MoO2Cl2 adsorbed on Si0.5Ge0.5(100)-(2×1), with one H on each dimer atom, coverage 0.82 per nm², intact by r2SCAN+rVV10 (remark: one random arrangement of the alloy; at best metastable, as a reacted form is lower in r2SCAN+rVV10) -> minimum nonbonded Mo(ads)···H(surf) distance 2.58 Å, largest Δr(Mo–Cl) upon adsorption 0.016 Å, largest Δr(Mo–O) upon adsorption 0.011 Å
adsorbed MoF6 on TMS-capped α-cristobalite SiO2(101), 2.4 O-TMS/nm² and 2.4 OH/nm², adsorbed as the whole molecule, 0.61 per square nanometre by r2SCAN+rVV10 (remark: one of several forms of this termination) -> minimum nonbonded Mo(ads)···H(surf) distance 3.12 Å, largest Δr(Mo–F) upon adsorption -0.007 Å
Mo(C6H6)2 on amorphous Si3N4 bearing NH2 and NH at 4.3 and 4.3 per nm², respectively, adsorbed as the whole molecule, 0.86 per square nanometre by r2SCAN+rVV10 (remark: one small patch, and a learned potential made the glass; the surface is metastable, as it has a lower form) -> minimum nonbonded Mo(ads)···H(surf) distance 2.96 Å, largest Δr(Mo–C) upon adsorption 0.036 Å
Mo(CO)6 adsorbed on Si(100)-(2×1), with one H on each dimer atom, coverage 0.85 per nm², intact by r2SCAN+rVV10 -> minimum nonbonded Mo(ads)···H(surf) distance 3.54 Å